Calculated properties

Task: estimate the r²SCAN result for Al₂Ca₃S₅Se (No. 146).
Answer: energy of formation -1.73 eV per atom

Q: What does r²SCAN give for VPd4Au3 (Fmmm) (-2% biaxial strain in the (001) plane)?
A: The volume is 15.6 Å³ per atom.

Q: What does vdW-DF give for Sn₃Cd₂S₃Se₂ (No. 166)?
A: The mean electron mass is 0.18 electron masses.

Task: estimate the r2SCAN+rVV10 result for Al4InP2Sb3 (Imm2) (+1.5% uniaxial strain along [001], other dimensions held).
Answer: hole mass (harmonic mean over directions) 0.228 m_e

Task: estimate the r²SCAN result for Cs₂GeF₂Br₂Cl₂ (No. 69).
Answer: theoretical band gap 2.91 eV

Q: What does SevenNet-l3i5 (machine-learned potential) give for AuLuO₂ (No. 166)?
A: The elastic constant C44 is 11.58 GPa and the Poisson's ratio (Hill average) is 0.391.

Q: What does HSE06 give for Fe₃YPb₂O₈ (No. 123) (in the unit cell of Ba₂YFe₃O₈)?
A: The largest spin moment on one atom is 4.276 μB.

Q: What does GGA-PBEsol give for SnInPd₂ (No. 47)?
A: The density of states within about 0.4 eV of the Fermi level is 0.416 states/eV per atom.

Q: What does r²SCAN give for HgAgCr₄Se₈ (No. 216) (spin-parallel state)?
A: The largest spin moment on one atom is 2.928 μB.

Q: What does PET-OMat-S (machine-learned potential) give for ordered Nb₀.₈Ta₀.₂W (No. 123)?
A: The volume is 17.1 Å³ per atom.

Task: estimate the r2SCAN+D3(BJ) result for Mo₃TaS₂Se₄Te₂ (No. 156) (remark: doubtful: it includes the strain energy of another functional's geometry).
Answer: energy of formation -0.68 eV per atom

Task: estimate the r²SCAN result for IrRe₃ (No. 221) (-2% (001) biaxial strain).
Answer: density of states within about 0.2 eV of the Fermi level 0.680 states/eV per atom, mean Fermi velocity 5.887 10⁵ m/s, energy relative to the unstrained cell 21.81 meV/atom and mean in-plane stress, positive in tension -12.70 GPa